Task: estimate the HSE06-D3(BJ)//r2SCAN+rVV10 result for the reaction [C5H13O2Si]* + Ru(tmm)(CO)3 → [C5H13O2Si]Ru(tmm)(CO)2* + CO (Ru(tmm)(CO)3 = tricarbonyl(trimethylenemethane)ruthenium) at a full inhibitor layer of trimethoxy(propyl)silane (bound by Si(nPr)(OMe)3 + H* → SiC5H13O2* + CH4O; 2.5 per nm²) on amorphous HfO₂ with 6.7×10¹⁴ OH/cm² (1.19 nm² cell) (remark: not checked against measurements; one patch of a glass that a learned potential made).
Answer: transition-state energy relative to the separated reactants 1.37 eV, ETS − EIS, with the adsorbed state as initial state (IS) 1.89 eV, ΔEr for forming the adsorbed products from the non-interacting reactants 1.18 eV and energy of the separated products relative to the separated reactants 1.19 eV

Task: estimate the optB88-vdW//r2SCAN+rVV10 result for the reaction Ru(tmm)(CO)3 → Ru(tmm)(CO)2* + CO* (Ru(tmm)(CO)3 = tricarbonyl(trimethylenemethane)ruthenium) at a full inhibitor layer of hexafluoroacetylacetone (enol) (bound by Hhfac → C5HO2F6* + ½ H2; 2.7 per nm²), less one molecule per cell, on bare Cu(111) (1.48 nm² cell) (remark: not checked against measurements; the inhibitors move aside, over an unknown barrier).
Answer: transition-state energy relative to the separated reactants -0.27 eV, ETS − EIS, with the adsorbed state as initial state (IS) 0.44 eV, ΔE‡ shift of the TS level by the inhibitor (inhibited − uninhibited, best site on each) -0.23 eV and ΔEr for forming the adsorbed products from the non-interacting reactants -1.03 eV

Q: What does r2SCAN+rVV10 give for the reaction Ru(dmbd)(CO)3 → Ru(CO)3* + dmbd* (Ru(dmbd)(CO)3 = tricarbonyl(2,3-dimethylbutadiene)ruthenium) at a full inhibitor layer of butanethiol (bound by BuSH → C4H9S* + ½ H2; 5.6 per nm²) on TiN (100), bare (1.78 nm² cell) (remark: not checked against measurements; from a constrained structure, not a true saddle; the inhibitors move aside, over an unknown barrier; the reference layer relaxed to a lower form)?
A: The transition-state energy relative to the separated reactants is 5.93 eV and the ΔE‡ shift of the TS level by the inhibitor (inhibited − uninhibited, best site on each) is 6.99 eV.

Task: estimate the optB88-vdW//r2SCAN+rVV10 result for the reaction [C4H9O3P]H* + MoCl5 → [C4H9O3P]MoCl4* + HCl at a full inhibitor layer of butylphosphonic acid (bound by BuPO3H2 → PC4H10O3* + ½ H2; 5.9 per nm²) on clean Mo(110) surface (1.54 nm² cell) (remark: not checked against measurements; from a constrained structure, not a true saddle).
Answer: transition-state energy relative to the separated reactants 3.50 eV

Task: estimate the HSE06-D3(BJ)//r2SCAN+rVV10 result for the reaction N-H* + Ru(tmm)(CO)3 → N-Ru(CO)3(tmm·H)* (Ru(tmm)(CO)3 = tricarbonyl(trimethylenemethane)ruthenium) at a full inhibitor layer of butyltrihydroxysilane (bound by Si(nBu)(OH)3 + NH2* → SiC4H11O3* + NH3; 3.4 per nm²) on a-Si₃N₄ slab terminated by NH₂ (4.3 nm⁻²) and NH (4.3 nm⁻²) (1.16 nm² cell) (remark: not checked against measurements; from a constrained structure, not a true saddle; its edge-sharing tetrahedra may be unusually reactive; one patch of a glass that a learned potential made; the slab has a lower form).
Answer: transition-state energy relative to the separated reactants 4.16 eV, ETS − EIS, with the adsorbed state as initial state (IS) 4.69 eV and ΔE‡ shift of the TS level by the inhibitor (inhibited − uninhibited, best site on each) 3.81 eV

Q: What does rev-vdW-DF2//r2SCAN+rVV10 give for the reaction Ru(EtCp)(NC4H4) → C11H12NRu* + H* (by C-H scission; Ru(EtCp)(NC4H4) = (ethylcyclopentadienyl)(pyrrolyl)ruthenium) at a full inhibitor layer of butanethiol (bound by BuSH → C4H9S* + ½ H2; 5.7 per nm²), less one molecule per cell, on clean Ru(0001) surface (1.57 nm² cell) (remark: not checked against measurements; an unconfirmed saddle)?
A: The transition-state energy relative to the separated reactants is 0.89 eV, the ETS − EIS, with the adsorbed state as initial state (IS) is 1.46 eV and the ΔE‡ shift of the TS level by the inhibitor (inhibited − uninhibited, best site on each) is 3.96 eV.

Task: estimate the HSE06-D3(BJ)//r2SCAN+rVV10 result for the reaction O-Sn(NMe2)3* + H → O-Sn(NMe2)2* + HNMe2 (ligand's removal by a hydrogen atom; following O-H* + Sn(NMe2)4 → O-Sn(NMe2)3* + HNMe2; the grafted Sn is bonded to one O of the surface) on SiO₂(101) surface (α-cristobalite) bearing 4.9 OH/nm² as single silanols (1.63 nm² cell) (remark: not checked against measurements; a barrierless path may exist; a lower path may exist).
Answer: transition-state energy relative to the separated reactants 0.05 eV and energy barrier of the reverse surface reaction, from adsorbed products 2.59 eV

Q: What does HSE06-D3(BJ)//r2SCAN+rVV10 give for the reaction [C4H9O3P]H* + HfCl4 → [C4H9O3P]HfCl3* + HCl at a full inhibitor layer of butylphosphonic acid (bound by BuPO3H2 + OH* → PC4H10O3* + H2O; 5.4 per nm²), less one molecule per cell, on amorphous Al₂O₃ with 7.2×10¹⁴ OH/cm² (1.11 nm² cell) (remark: not checked against measurements; one patch of a glass that a learned potential made; the reference layer relaxed to a lower form; the slab has a lower form)?
A: The transition-state energy relative to the separated reactants is -0.13 eV and the ETS − EIS, with the adsorbed state as initial state (IS) is 0.72 eV.

Q: What does r2SCAN+rVV10 give for the reaction Si-C + H2O → Si-OH + H-C of one molecule with one Si-C bond in Si₃₂C₁₆O₄₈H₃₂ model of organosilicate glass (SiCOH) in which one bridge in four is CH₂ (at one 1.86 Å bond picked as typical, with the attacked Si bonded to 2 O and 2 C, and the leaving C to 2 H and 2 Si at angles of 108°, 110° and 118° to the bond) (remark: barely checked against measurements; the glass is a bond-switching model; probably about 0.2 eV too low, to judge by coupled cluster on molecules)?
A: The ETS (vs. free gas + empty glass) is 1.93 eV and the barrier height from the molecule's lowest-energy configuration adjacent to the bond is 2.50 eV.

Task: estimate the r2SCAN on r2SCAN+rVV10 geometries result for the reaction Si-N + H2O → Si-OH + H-N of one molecule with one Si-N bond in amorphous Si₂N₂O network (at one 1.79 Å bond picked for a low transition state, with the attacked Si bonded to 4 N, and the leaving N to 3 Si at angles of 93° and 156° to the bond) (remark: barely checked against measurements; a learned potential made the glass; probably about 0.2 eV too low, to judge by coupled cluster on molecules).
Answer: ETS (vs. free gas + empty glass) 0.17 eV and barrier height from the molecule's lowest-energy configuration adjacent to the bond 0.40 eV

Q: What does rev-vdW-DF2//r2SCAN+rVV10 give for the reaction MoCl5 → MoCl4* + Cl* at a full inhibitor layer of acetic acid (bound by AcOH + OH* → C2H3O2* + H2O; 4.5 per nm²), less one molecule per cell, on hydroxylated m-ZrO₂(-111), bridging OH coverage 4.5 nm⁻² (1.33 nm² cell) (remark: not checked against measurements; a higher saddle may lie on the way; an unconfirmed saddle)?
A: The transition-state energy relative to the separated reactants is -0.09 eV, the ETS − EIS, with the adsorbed state as initial state (IS) is 0.74 eV and the ΔE‡ shift of the TS level by the inhibitor (inhibited − uninhibited, best site on each) is 2.39 eV.

Task: estimate the optB88-vdW//r2SCAN+rVV10 result for the reaction [S]* + SiH3(NiPr2) → NiPr2* + [S]SiH3 (SiH3(NiPr2) = (diisopropylamino)silane) at a full inhibitor layer of butanethiol (bound by BuSH → C4H9* + S* + ½ H2; 2.7 per nm²) on clean W(110) surface (1.48 nm² cell) (remark: not checked against measurements; from a constrained structure, not a true saddle).
Answer: transition-state energy relative to the separated reactants 2.71 eV and ETS − EIS, with the adsorbed state as initial state (IS) 4.15 eV